Computed values

Compound & Case & Functional & Remark & NQCC C_Q for ¹⁷O [MHz] \\
\hline
InGaZnO$_4$ quenched into the amorphous state at 3 K ps⁻¹ & O atom (bonded to 2 In and 1 Ga at 1.84 to 2.13 Å), quenched sample no. 7, free of defects & r2SCAN with semicore states & such values missed their lab check; a learned potential made the glass & 5.13 \\